crystal	case	method	remark	result
Si–Si bond cleavage in the silicon cluster model SiH₂F-SiH₃ by OH⁻ in the presence of N(CH₃)₄⁺ in aqueous solution	3 additional explicit water molecules, 1 M preassociated etchant, associative pathway	ωB97M-V/C-PCM//B3LYP-D4	this method missed its lab check; no saddle was found, so a constrained structure stands in for it; in ωB97M-V/SMD it lies below a neighboring minimum, so is no barrier from that side	free energy of the Si–O bond-forming transition state TS1 relative to the isolated reactants at 25 °C 29.8 kJ mol⁻¹
aqueous SiH(SiH₃)(OH)-H + H2O reaction (Si-H cleavage, Si cluster model)	3 additional explicit water molecules, pure water, associative mechanism	ωB97M-V/SMD//B3LYP-D4	this method missed its lab check; in ωB97M-V/SMD it lies below a neighboring minimum, so is no barrier from that side	ΔG(separated reactants → TS1) for Si-O formation with 2 H transfers at 25 °C 91.3 kJ mol⁻¹